r2SCAN meta-GGA run on Ba4As2ClI in P2/m, neutral As interstitial, 32-atom cell finished: total magnetic moment per cell = 1 Bohr magnetons, largest on-site spin moment = 0.265 Bohr magnetons
optB86b-vdW run on Ba2MgB2O6 in R-3m, No. 166, Cd_B, substitution level 1/8 finished: total magnetic moment per cell = 1 Bohr magnetons, largest on-site spin moment = 0.169 Bohr magnetons
N12 run on ZnAl2SeTe3 in P1, neutral Zn vacancy, 35-atom cell (remark: doubtful) finished: total magnetic moment per cell = 0.279 Bohr magnetons, largest on-site spin moment = 0.141 Bohr magnetons
DFT (PBEsol) run on hexagonal InN, neutral V_In, simulation box of 36 atoms finished: total magnetic moment per cell = 2.968 Bohr magnetons, largest on-site spin moment = 0.431 Bohr magnetons
mTASK run on Ca2Ga2O5 in Ima2, Cd substituting for Ga (4-fold site), 25% Cd (remark: doubtful: the moment doesn't fit the electron count, so bands are partly filled on this k-mesh) finished: total magnetic moment per cell = 0.631 Bohr magnetons, largest on-site spin moment = 0.171 Bohr magnetons
r2SCANh run on MgCd3Po4 in I-42m, No. 121, Ag_Mg, substitution level 1/4 (remark: doubtful) finished: total magnetic moment per cell = 1 Bohr magnetons
optB88-vdW run on AgNCO in P2_1/m, No. 11, Ca_Ag, substitution level 1/8 finished: total magnetic moment per cell = 1 Bohr magnetons, largest on-site spin moment = 0.361 Bohr magnetons
WC run on MnN4H8Cl2 in C2/m, No. 12, neutral Mn_Cl, simulation box of 30 atoms finished: total magnetic moment per cell = 14 Bohr magnetons, largest on-site spin moment = 4.508 Bohr magnetons